- InLi2Ni (F-43m), biaxially strained by +2.4% in the (111) plane: PBE density of states within about 0.2 eV of the Fermi level 0.470 states/eV per atom, mean Fermi velocity 6.717 10⁵ m/s
- MoRh3Zr2 (R-3m), biaxially strained by +1.5% in the (0001) plane: PBE density of states within about 0.2 eV of the Fermi level 0.958 states/eV per atom, energy relative to the unstrained cell 7.650 meV/atom, mean in-plane stress, positive in tension 4.667 GPa
- InAgF2Cl2 (P4mm), at 3 GPa: LDA (VWN) density of states within about 0.2 eV of the Fermi level 0.205 states/eV per atom
- W4Mo3 (Fmmm): vdW-DF-cx density of states within about 0.2 eV of the Fermi level 0.535 states/eV per atom
- AuH2NaO2 (Pm), external pressure of 8 GPa: SCAN density of states within about 0.2 eV of the Fermi level 0.095 states/eV per atom
- γ-ZrH (P42/mmc): revTPSS density of states within about 0.2 eV of the Fermi level 0.522 states/eV per atom, mean Fermi velocity 3.669 10⁵ m/s
- Cu3Ni3Sn2 (Amm2), biaxially strained by +2.4% in the (001) plane: PBEsol density of states within about 0.2 eV of the Fermi level 0.536 states/eV per atom, energy relative to the unstrained cell 10.46 meV/atom, mean in-plane stress, positive in tension 5.195 GPa
- Heusler InNi2Sc: PBE density of states within about 0.2 eV of the Fermi level 0.639 states/eV per atom, mean Fermi velocity 4.824 10⁵ m/s, shear modulus (Hill average) 52.37 GPa, Young's modulus (Hill average) 137.0 GPa, elastic constant C11 163.1 GPa, elastic constant C12 96.59 GPa